Within PBEsol, a Pb-for-Ta substitution in tetragonal Ta4N5 [I4/m] (1/16 substitution) is found to have a density of states within about 0.4 eV of the Fermi level of 0.223 states/eV per atom.

orthorhombic ordered ScSe0.75S0.25 [Cmmm] was studied in r2SCAN+SOC, where its density of states within about 0.4 eV of the Fermi level equals 0.500 states/eV per atom.

Neutral antisite S on the Se sublattice in orthorhombic W3VS6Se2 [Imm2] (24 atoms/cell) was studied in optB88-vdW, where its density of states within about 0.4 eV of the Fermi level equals 0.323 states/eV per atom.

In substituting for Zn in AuCu2Zn [Pmm2] (1 in 8) was studied in vdW-DF2, where its density of states within about 0.4 eV of the Fermi level equals 0.286 states/eV per atom.

A Cd-for-Sn substitution in cubic Y3SnC [Pm-3m] (1/8 substitution) was studied in optPBE-vdW, where its density of states within about 0.4 eV of the Fermi level equals 0.402 states/eV per atom.

Rh substituting for Co (14-fold site) in Fe2CoPd [P4/mmm] (16.7% Rh) was studied in mBEEF, where its density of states within about 0.4 eV of the Fermi level equals 0.608 states/eV per atom, its spin polarisation near the Fermi level equals -61.35 %, its net spin moment of the cell equals 48.59 μB and its largest spin moment on one atom equals 3.230 μB.

monoclinic HfZr2TaSe8 [P2/m] was studied in HSE12, where its density of states within about 0.4 eV of the Fermi level equals 0.223 states/eV per atom.

A neutral In vacancy (5-fold site) in orthorhombic SrMg2In6 [Immm] (36 atoms/cell) was studied in HSE06 (remark: doubtful: a label or description may not fit the structure that was computed), where its density of states within about 0.4 eV of the Fermi level equals 0.332 states/eV per atom.

orthorhombic Ti2Nb2Mo5 [Immm] was studied in PBEsol, where its density of states within about 0.4 eV of the Fermi level equals 0.929 states/eV per atom and its energy of mixing from Nb4Mo5 and Ti4Mo5 in the I4/mmm structure equals 1.588 meV/atom.

Neutral antisite Mg on the Ag sublattice in rhombohedral Mg4Ag3 [R-3] (28 atoms/cell) was studied in PBEsol (remark: doubtful), where its density of states within about 0.4 eV of the Fermi level equals 0.322 states/eV per atom.

Neutral interstitial Si in trigonal Hf3Co2NiSi3 [P3m1] (36 atoms/cell) was studied in HSE06, where its density of states within about 0.4 eV of the Fermi level equals 0.330 states/eV per atom.

Sc2TiSnN [P4/mmm] was studied in HSE06, where its density of states within about 0.4 eV of the Fermi level equals 0.645 states/eV per atom.

Within HSEsol, an Al-for-Ni substitution in triclinic Ta5Ni4P4 [P-1] (1/8 substitution) is found to have a density of states within about 0.4 eV of the Fermi level of 0.253 states/eV per atom.

tetragonal Ir2ZnAl [P4/mmm] was studied in LDA, where its density of states within about 0.4 eV of the Fermi level equals 0.339 states/eV per atom.

Li2Ga22Ge3 [P1] (far pair) was studied in HSE06, where its density of states within about 0.4 eV of the Fermi level equals 0.319 states/eV per atom.

Within HSE06, a neutral Au vacancy (12-fold site) in Au3Al2 [R-3m] (35-atom cell) is found to have a density of states within about 0.4 eV of the Fermi level of 0.271 states/eV per atom.

Within r2SCAN, a neutral La vacancy in tetragonal La2Au3ZnGa4 [P-4m2] (30 atoms/cell) is found to have a density of states within about 0.4 eV of the Fermi level of 0.449 states/eV per atom.

Within r2SCAN+rVV10, a Ni-for-vanadium substitution in orthorhombic CaV2O4 [Cmcm] (1/12 substitution) is found to have a density of states within about 0.4 eV of the Fermi level of 0.332 states/eV per atom, a spin polarisation near the Fermi level of 99.83 %, a net spin moment of the cell of 23 μB and a largest spin moment on one atom of 1.660 μB.

Within PBEsol, a neutral Ni vacancy (next to 10 Ni and 2 Zn) in cubic Ni7Zn [Fm-3m] (32 atoms/cell) is found to have a density of states within about 0.4 eV of the Fermi level of 1.315 states/eV per atom, a spin polarisation near the Fermi level of -46.11 %, a net spin moment of the cell of 12.96 μB and a largest spin moment on one atom of 0.595 μB.

Sb substituting for Sn in YRh3Sn2 [P6mm] (1 in 12) was studied in r2SCAN, where its density of states within about 0.4 eV of the Fermi level equals 0.298 states/eV per atom.

Within HSE12s, A15 V3Al is found to have a density of states within about 0.4 eV of the Fermi level of 0.710 states/eV per atom, a spin polarisation near the Fermi level of -41.69 % and a largest spin moment on one atom of 0.645 μB.

Within r2SCAN+SOC, an In-for-Sn substitution (next to 3 Ge and 1 Sn) in monoclinic ordered Sn0.375Ge0.375Si0.25 [Pm] (1/12 substitution) is found to have a density of states within about 0.4 eV of the Fermi level of 0.129 states/eV per atom.

orthorhombic Nb4W2Si3Ge [Amm2] was studied in LDA, where its density of states within about 0.4 eV of the Fermi level equals 0.590 states/eV per atom and its energy of mixing from Nb2WSi2 and Nb2WGe2 in the P4/mbm structure equals 0.587 meV/atom.

Within LDA, orthorhombic HfTiV2Mo8 [Pmm2] is found to have a density of states within about 0.4 eV of the Fermi level of 1.040 states/eV per atom.

An As-for-P substitution in orthorhombic Mo5B2P [Fmmm] (1/4 substitution) was studied in r2SCAN, where its density of states within about 0.4 eV of the Fermi level equals 0.621 states/eV per atom.

Within r2SCAN, an Au-for-Ni substitution (5-fold site) in tetragonal YNi3Si3 [I4/mmm] (1/12 substitution) is found to have a density of states within about 0.4 eV of the Fermi level of 0.348 states/eV per atom.

tetragonal BaAg4Sb2 [P42/mnm] was studied in r2SCAN, where its density of states within about 0.4 eV of the Fermi level equals 0.216 states/eV per atom.

Within optB86b-vdW, N substituting for O (site 1 of 3) in Mn3TeO8 [C2/m] (12.5% N) (remark: not the ground state) is found to have a density of states within about 0.4 eV of the Fermi level of 0.331 states/eV per atom, a spin polarisation near the Fermi level of 22.81 %, a net spin moment of the cell of 9.249 μB and a largest spin moment on one atom of 3.207 μB.

trigonal CaPtSn [P31m] was studied in AM05, where its density of states within about 0.4 eV of the Fermi level equals 0.483 states/eV per atom.

orthorhombic HfWAs2 [Pmc21] was studied in MGGAC, where its density of states within about 0.4 eV of the Fermi level equals 0.342 states/eV per atom.

Within OFR2, rhombohedral In3Bi3Se8 [R-3m] is found to have a density of states within about 0.4 eV of the Fermi level of 0.249 states/eV per atom.

Within r2SCAN, neutral antisite Pt on the Pd sublattice (site 3 of 7) in orthorhombic PtPd14Cu [Amm2] (48 atoms/cell) is found to have a density of states within about 0.4 eV of the Fermi level of 1.578 states/eV per atom.